Formula, Space group, Method, Average volume per atom [Å3/atom]
orthorhombic Fe₅O₃Cl₉, Amm2, r2SCAN+U+rVV10, 20
Tl2PtF6, P-3m1, HSE06 hybrid DFT, 18
FePd2Te2, P21/m, r2SCAN meta-GGA, 21
HfRuSb, F-43m, DFT (PBE), 21
tetragonal Cs₂SbICl₅, P4/mmm, HSEsol, 34
monoclinic LaAcF₆, P2₁/m, DFT (PBEsol), 15
monoclinic Ca₄Fe₃O₉, Cm, r2SCAN meta-GGA, 12
hexagonal BaRhSb, P6̄m2, r2SCAN meta-GGA, 29
M-type holmium tantalate, -, HSE06 hybrid DFT, 12
orthorhombic Cs₂BeTiS₄, Fddd, DFT (PBE), 31
tetragonal LaLuIr₄P₄, P4mm, r2SCAN meta-GGA, 16
hexagonal InNbS₂, P6̄m2, r2SCAN meta-GGA, 21